According to PBEsol on rescaled r²SCAN geometries, cleavage through a sheet of Pb on Al sites in the (111) plane of Al [Fm-3m] (3.63 Pb per nm² or 1 per 4 primitive cells of the plane, neutral cell, cut between atomic planes 2.30 Å apart) (remark: the same calculation in r2SCAN missed its lab check) has a change in the relaxed work of separation per Pb atom (its segregation energy from the crystal to the new surface, negative if it embrittles) of -1.66 eV and a relative change in the relaxed work of separation (from the pure crystal's) of -48.7 %.
At the r²SCAN level, (111) cleavage with Pb replacing Si atoms at the fracture plane in Si [Fd-3m, cubic] (Γ_Pb = 1.95 nm⁻² (1 per 4 primitive 2D cells), cell charge q = 0, cleaved between atomic planes spaced by 2.36 Å) (remark: not checked against measurements; may depend on the slab's thickness; less certain, as the guest may lift the face's reconstruction) shows a change in the relaxed work of separation per Pb atom (its segregation energy from the crystal to the new surface, negative if it embrittles) of -1.48 eV, a relative change in the relaxed work of separation (from the pure crystal's) of -15.3 % and a relaxed work of separation (both faces together) of 2.57 J/m².